Computed values

Within DFT-PBEsol, L12 Pd3Ag is found to have a frequency of the lowest Γ-point optical mode (negative values denote imaginary frequencies) of 146.6 1/cm.
Within PET-OMAD-S (machine-learned potential), ScBiS3 (R3c) (+0.8% uniaxial strain along [1-100]) is found to have a frequency of the lowest Γ-point optical mode (negative values denote imaginary frequencies) of 56.35 1/cm.
CsSiS3 (P-1) (+1.5% uniaxial strain along [100], other dimensions held) was studied in DFT-PBEsol, where its frequency of the lowest Γ-point optical mode (negative values denote imaginary frequencies) equals 49.78 1/cm, its mean electronic dielectric constant ε_∞ equals 4.746 and its zero-frequency electronic refractive index (directional average) equals 2.179.
HgPbF6 (R-3) (on the lattice of HgSnF6) was studied in DFT-HSE06, where its frequency of the lowest Γ-point optical mode (negative values denote imaginary frequencies) equals 79.88 1/cm.
CaCd2GeSi (I4mm) was studied in DFT-PBEsol, where its frequency of the lowest Γ-point optical mode (negative values denote imaginary frequencies) equals 58.34 1/cm.
Within rigid-ion Morse (force field), CaZn3O4 (Amm2) is found to have a frequency of the lowest Γ-point optical mode (negative values denote imaginary frequencies) of 40.83 1/cm.
Within DFT-HSE06, Cs2Cd2SSe2 (C2/m) (+2% biaxial strain in the (100) plane, other dimensions held) is found to have a frequency of the lowest Γ-point optical mode (negative values denote imaginary frequencies) of 28.03 1/cm.
Within DFT-PBEsol, Rb2CdF2Cl2 (I4/mmm) (at 3 GPa) is found to have a frequency of the lowest Γ-point optical mode (negative values denote imaginary frequencies) of 55.83 1/cm, a mean electronic dielectric constant ε_∞ of 2.807, a zero-frequency electronic refractive index (directional average) of 1.675 and a birefringence (n_e − n_o) of 0.064.